Computed values

Calculations on the elementary step Rh(cyclo[CCHCHCHCH])(C₂H₄)₂(ads) → Rh(C₂H₄)₂(ads) + cyclo[CCHCHCHCH](ads) on the Rh(111) surface with r2SCAN+rVV10//rev-vdW-DF2 (remark: this method puts whole depositions too far uphill; the slab's lower magnetic state isn't used) yield a reaction energy relative to isolated adsorbed species, without coadsorbate interactions of 0.51 eV.
Calculations on crystalline GaAs (F-43m) containing 6.25 Sn_Ga impurities per hundred Ga sites (1.4×10²¹ cm⁻³) (periodic array of neutral dopants, at the undoped r2SCAN lattice, no spin-orbit coupling) with TASK on r2SCAN geometries (remark: the same calculation in HSE06 missed its lab check) yield a calculated energy gap change due to doping, between the band edges of host character of -0.093 eV.